DFT results

crystal	system	theory	remark	ΔΔE_ads vs. clean surface (positive = weaker binding) [eV]
Mo(PhEt)2 adsorbed on Mo(110) precovered with 9.1 O per nm²	1.75 nm² cell, PhEt: ethylbenzene	RPBE//rev-vdW-DF2	the same calculation in rev-vdW-DF2 missed its lab check on clean surfaces; includes a transfer of charge that depends on the cell, and is probably overstated; it binds differently on the clean surface	-0.51
O adatom on Ru(0001) precovered with 5.0 O atoms per nm²	supercell area of 1.59 nm²	optB88-vdW//rev-vdW-DF2	the same calculation in rev-vdW-DF2 missed its lab check on clean surfaces; the clean surface's cell may differ in width	0.58
Ni(iPr-amd)2 adsorbed on Ni/Si-terminated NiSi(111) precovered with 2.6 Si per nm²	1.54 nm² cell, iPr-amd: N,N'-diisopropylacetamidinate	rev-vdW-DF2	this method missed its lab check on clean surfaces; the surface itself rearranges; the layer rearranges into a higher form than its reference, and a lower one may exist; it binds differently on the clean surface	0.18
Ir(EtCp)(cod) adsorbed on Ir(111) precovered with 0.6 (EtCp) per nm²	1.61 nm² cell, cod: 1,5-cyclooctadiene	optB88-vdW//rev-vdW-DF2	the same calculation in rev-vdW-DF2 missed its lab check on clean surfaces; it binds differently on the clean surface	-0.03
Cp adsorbed on Al/Ni-terminated NiAl(110) precovered with 12.2 Al per nm²	1.64 nm² cell	rev-vdW-DF2	this method missed its lab check on clean surfaces; the clean surface's cell may differ in width	-0.35
RhCl(PF3)2* on NH-precovered Rh(111), 5.7 NH nm⁻²	supercell area of 1.57 nm²	r2SCAN+rVV10//rev-vdW-DF2	the same calculation in rev-vdW-DF2 missed its lab check on clean surfaces; it may split as it lands; the slab's lower magnetic state isn't used	0.39